{"formula": "wurtzite GaN", "sg": "P63mc", "case": "Na on Ga's site, in its lowest form at each charge", "xc": "DD-r2SCAN", "remark": "not checked against measurements", "(2-/-) level relative to the valence band maximum [eV]": 1.58, "dε(-1/-2)/dP, referenced to the VBM [meV/GPa]": 1, "pressure coefficient of the depth of the (-1/-2) charge transition level below the conduction band edge [meV/GPa]": 37}
{"formula": "rhombohedral LaAlO3", "sg": "R-3c", "case": "Sn on La's site", "xc": "G0W0 from r2SCAN + r2SCAN relaxation energies", "remark": "r2SCAN misplaces the host's 4f levels; the host's gap may be too narrow; not converged with the cell's size; not checked against measurements", "(-/+) level relative to the valence band maximum [eV]": 2.30}